Computed values

## amorphous Hf53Si25Sr22 oxide
r2SCAN+rVV10 results
remark: a learned potential made the glass
density: 6.413 g/cm³
Young's modulus of elasticity: 95.7 GPa
avg. CN of cations: 5.75
avg. bond length: 2.148 angstrom
energy of formation ΔEf: -3.48 eV/atom

## amorphous 67.5GeO2·32.5Nb2O5
r2SCAN meta-GGA results
remark: a learned potential made the glass
static relative permittivity: 8.96

## amorphous 42.9In2O3·40MgO·10ZnO·7.1GeO2
r2SCAN+rVV10 results
remark: a learned potential made the glass
density: 5.878 g/cm³
Young's modulus of elasticity: 118 GPa
avg. CN of cations: 5.23
avg. bond length: 2.101 angstrom
energy of formation ΔEf: -2.03 eV/atom

## amorphous 43Al2O3·22.3P2O5·34.7SiO2
r2SCAN+rVV10 results
remark: a learned potential made the glass
density: 2.536 g/cm³
Young's modulus of elasticity: 78.3 GPa
avg. CN of cations: 4.10
avg. bond length: 1.675 angstrom
energy of formation ΔEf: -2.91 eV/atom

## a-(SnO2)0.844(In2O3)0.156
r2SCAN+rVV10 results
remark: a learned potential made the glass
density: 6.750 g/cm³
Young's modulus of elasticity: 124 GPa
avg. CN of cations: 5.90
avg. bond length: 2.097 angstrom
energy of formation ΔEf: -1.76 eV/atom

## a-Ge23As15Te62
r2SCAN with HSE06's shift results
remark: a learned potential made the glass
refractive index at a wavelength of 1550 nm: 4.306

## a-Si0.7Ca0.24Al0.06O0.413N0.878
r2SCAN with HSE06's shift results
remark: a learned potential made the glass
theoretical Tauc gap energy ET: 4.91 eV
refractive index at a wavelength of 633 nm: 1.888

## a-(In2O3)0.835(ZnO)0.165
r2SCAN+rVV10 results
remark: a learned potential made the glass
density: 6.862 g/cm³
Young's modulus of elasticity: 110 GPa
avg. CN of cations: 5.56
avg. bond length: 2.153 angstrom
energy of formation ΔEf: -1.77 eV/atom

## amorphous Co70Hf18Fe12
r2SCAN meta-GGA results
remark: a learned potential made the glass
density: 10.41 g/cm³
⟨CN⟩: 12.5
avg. bond length: 2.629 angstrom
energy of formation ΔEf: -0.0469 eV/atom

## amorphous 46SnO2·29ZnO·25MgO
r2SCAN meta-GGA results
remark: a learned potential made the glass
static relative permittivity: 13.8

## Co68B32 metallic glass
r2SCAN meta-GGA results
remark: a learned potential made the glass
density: 8.026 g/cm³
⟨CN⟩: 11.9
avg. bond length: 2.334 angstrom
energy of formation ΔEf: -0.0226 eV/atom

## amorphous Al83Nb17 oxide
r2SCAN+rVV10 results
remark: a learned potential made the glass
density: 3.626 g/cm³
Young's modulus of elasticity: 148 GPa
avg. CN of cations: 4.87
avg. bond length: 1.852 angstrom
energy of formation ΔEf: -3.14 eV/atom

## amorphous 23.7Y2O3·20.1Al2O3·37.4ZrO2·18.7TiO2
r2SCAN+rVV10 results
remark: a learned potential made the glass
density: 4.661 g/cm³
Young's modulus of elasticity: 129 GPa
avg. CN of cations: 5.90
avg. bond length: 2.109 angstrom
energy of formation ΔEf: -3.58 eV/atom

## a-Si0.71Mg0.24La0.05O0.645N0.727
r2SCAN meta-GGA results
remark: a learned potential made the glass
static relative permittivity: 8.89

## amorphous 66Al2O3·34Y2O3
r2SCAN meta-GGA results
remark: a learned potential made the glass
theoretical electronic gap counting tail states: 4.24 eV

## amorphous Al43Hf30Si16Sc11 oxide
r2SCAN with HSE06's shift results
remark: a learned potential made the glass
theoretical Tauc gap energy ET: 5.94 eV
refractive index at a wavelength of 633 nm: 1.816